Computed values

We ran r2SCAN on C_{O}–La_{Hf} in monoclinic HfO2 (4-fold Hf-coordinated O site, mean distance 2.20 Å, total magnetic moment 0 μB for q = -1 and 1 μB for q = -2, metastable configuration for q = -1) (remark: a lower electronic state was found; the host also self-traps holes; such values missed their lab check) and found that its PL FWHM (0 K, hole capture, initial charge -2) is 0.44 eV.